Calculations on S1 Se1 Zn2 [Cm, no. 8] with PET-OMat-S (machine-learned potential) yield a highest zone-centre vibration of the computed cell of 288.8 cm⁻¹.
Calculations on Cd1 Mg1 O6 Sn2 [Pm, no. 6] with r2SCAN meta-GGA yield a highest zone-centre vibration of the computed cell of 696.7 cm⁻¹ and an energy of mixing from CdSnO3 and MgSnO3 in the P21/m structure of 16.84 meV/atom.
Calculations on half-Heusler HfIrAs [F-43m, no. 216] with PET-OMAD-S (machine-learned potential) yield a highest zone-centre vibration of the computed cell of 205.9 cm⁻¹.
Calculations on Al4 Cu1 Ga1 O8 [R3m, no. 160] with r2SCAN meta-GGA yield a highest zone-centre vibration of the computed cell of 800.9 cm⁻¹ and an energy of mixing from CuGa5O8 and CuAl5O8 in the F-43m structure of 14.66 meV/atom.
With r2SCAN+rVV10, we obtain for Au1 Br1 I3 Tl1 [Cc, no. 9] a highest zone-centre vibration of the computed cell of 210.4 cm⁻¹ and an energy of mixing from AuTlBr4 and AuTlI4 in the C2/m structure of 0.751 meV/atom.
Calculations on Ca1 F4 Pb1 [P4/mmm, no. 123] with r2SCAN meta-GGA yield a highest zone-centre vibration of the computed cell of 371.1 cm⁻¹ and an energy of mixing from CaF2 and PbF2 in the Fm-3m structure of 21.14 meV/atom.
With HSE06 hybrid DFT, we obtain for Al1 Au1 S1 Se1 [P2, no. 3] a highest zone-centre vibration of the computed cell of 427.2 cm⁻¹ and an energy of mixing from AuAlS2 and AuAlSe2 in the P2/c structure of 9.011 meV/atom.
With SevenNet-l3i5 (machine-learned potential), we obtain for Ba2 Br1 I3 O8 [C2, no. 5] a highest zone-centre vibration of the computed cell of 708.6 cm⁻¹.
With MACE-MPA-0 (machine-learned potential), we obtain for As2 Ba1 Sb2 Sr3 Zn2 [Pm, no. 6] a highest zone-centre vibration of the computed cell of 243.4 cm⁻¹ and an energy of mixing from Ba2ZnAsSb and Sr2ZnAsSb in the P21/m structure of 4.992 meV/atom.
Calculations on Ba4 Ge1 O8 Si1 [Pmn2_1, no. 31] with rigid-ion Morse (force field) yield a highest zone-centre vibration of the computed cell of 903.0 cm⁻¹.
With PET-OMat-S (machine-learned potential), we obtain for As2 S2 Se1 [Pnnm, no. 58] a highest zone-centre vibration of the computed cell of 323.1 cm⁻¹.
With HSE06 hybrid DFT, we obtain for discandium carbide [R-3m, no. 166] a highest zone-centre vibration of the computed cell of 601.6 cm⁻¹.
With PET-MAD-S 1.6 (machine-learned potential), we obtain for N1 Ti1 Zr1 [Cmmm, no. 65] a highest zone-centre vibration of the computed cell of 573.2 cm⁻¹ and an energy of mixing from Zr2N and Ti2N in the Pnnm structure of 34.03 meV/atom.
With r2SCAN meta-GGA, we obtain for NaAlHfPbO6 [R3] a highest zone-centre vibration of the computed cell of 733.0 cm⁻¹ and an energy of mixing from NaAlPb2O6 and NaAlHf2O6 in the R3 structure of 6.948 meV/atom.
With r2SCAN meta-GGA, we obtain for Br2 Cl1 F6 K3 [C2/m, no. 12] a highest zone-centre vibration of the computed cell of 461.1 cm⁻¹ and an energy of mixing from KClF2 and KBrF2 in the R-3m structure of 0.557 meV/atom.
With PET-OMat-S (machine-learned potential), we obtain for Cu1 W5 [Cmmm, no. 65] a highest zone-centre vibration of the computed cell of 193.9 cm⁻¹.
Calculations on Cd1 Na2 O4 Pb1 [I-42m, no. 121] with DFT (PBEsol) yield a highest zone-centre vibration of the computed cell of 548.2 cm⁻¹.
With HSE06 hybrid DFT, we obtain for Ga4SiGeS2 [I-4] a highest zone-centre vibration of the computed cell of 398.6 cm⁻¹ and an energy of mixing from Ga2GeS and Ga2SiS in the I-42d structure of 0.364 meV/atom.
Calculations on Ag1 In1 Mn1 S3 [P1, no. 1] (+1% (001) biaxial strain) with r2SCAN meta-GGA yield a highest zone-centre vibration of the computed cell of 335.9 cm⁻¹, a largest spin moment on one atom of 4.300 μB, an energy relative to the unstrained cell of 1.172 meV/atom and a mean in-plane stress, positive in tension of 0.804 GPa.
Calculations on In2SSe2 [Cc] with DFT (PBEsol) yield a highest zone-centre vibration of the computed cell of 335.1 cm⁻¹.
With PET-OMat-S (machine-learned potential), we obtain for Ga2Te3 [Cc] a highest zone-centre vibration of the computed cell of 222.3 cm⁻¹.
With HSE06+D3(BJ), we obtain for Se8 Sn3 Zr1 [R-3m, no. 166] a highest zone-centre vibration of the computed cell of 265.6 cm⁻¹ and an energy of mixing from SnSe2 and ZrSe2 in the R-3m structure of 50.46 meV/atom.
Calculations on Ba1 Mg1 N12 [F222, no. 22] with PBEsol+D3 yield a highest zone-centre vibration of the computed cell of 2132 cm⁻¹.
With DFT-LDA, we obtain for Au1 Cl3 Cs4 [Pm-3m, no. 221] a highest zone-centre vibration of the computed cell of 114.9 cm⁻¹, a Poisson's ratio (Hill average) of 0.323, a longitudinal speed of sound in a polycrystal of 2.479 km/s, a transverse speed of sound in a polycrystal of 1.268 km/s and an elastic Debye temperature of 125.0 K.
With DFT (PBEsol), we obtain for Mn1 Na2 S4 Sn1 [I-4, no. 82] (+2% (001) biaxial strain) (remark: doubtful: it relaxed to a cell whose proportions differ from the given one's by over 8%) a highest zone-centre vibration of the computed cell of 340.3 cm⁻¹, a largest spin moment on one atom of 4.048 μB, an energy relative to the unstrained cell of 1.133 meV/atom and a mean in-plane stress, positive in tension of 0.397 GPa.
With DFT-LDA, we obtain for Ge2 S1 Se1 [Pmc2_1, no. 26] (remark: doubtful: it relaxed to a cell whose proportions differ from the given one's by over 8%) a highest zone-centre vibration of the computed cell of 296.9 cm⁻¹ and an energy of mixing from GeSe and GeS in the Pnma structure of 6.503 meV/atom.
Calculations on Ge6 Pb1 Si1 [I-4, no. 82] with HSE06 hybrid DFT yield a highest zone-centre vibration of the computed cell of 371.1 cm⁻¹ and an energy of mixing from PbGe3 and SiGe3 in the I-42d structure of 25.14 meV/atom.
Calculations on Cd4S3Te [Pm] with HSE06 hybrid DFT yield a highest zone-centre vibration of the computed cell of 280.5 cm⁻¹.
With r2SCAN+D3(BJ), we obtain for boron antimonide [P6_3mc, no. 186] a highest zone-centre vibration of the computed cell of 628.7 cm⁻¹.
Calculations on Ca1 Cd1 F4 [P4/mmm, no. 123] with DFT (PBEsol) yield a highest zone-centre vibration of the computed cell of 393.6 cm⁻¹ and an energy of mixing from CaF2 and CdF2 in the Fm-3m structure of 2.369 meV/atom.
Calculations on Cd3 S2 Te1 [Cmc2_1, no. 36] with r2SCAN meta-GGA yield a highest zone-centre vibration of the computed cell of 279.1 cm⁻¹.
With DFT (PBEsol), we obtain for Be1 Hg3 Te4 [I-42m, no. 121] a highest zone-centre vibration of the computed cell of 426.4 cm⁻¹.